First-principles data

According to r²SCAN+rVV10, the etch step (*O)2ZrF2 + HCl(g) → (*O)ZrClF2···*OH (HCl adding across the Zr-O back bond; once the site has reacted with 1 HF; Zr in place of the reacting Si atom; the site also has a dative bond to *OH) on α-cristobalite SiO2 cut along the (101) plane and hydroxylated to 4.9 Q³ Si–OH groups per nm² (supercell cross-section 1.63 nm²) has a zero-point correction to the activation barrier (from the adsorbed state) of -0.06 eV, a zero-point correction to the transition-state energy (relative to the separated reactants) of 0.00 eV, a zero-point correction to the adsorption energy before reaction of 0.06 eV and a zero-point correction to the reaction energy (from the separated reactants to the product) of 0.13 eV.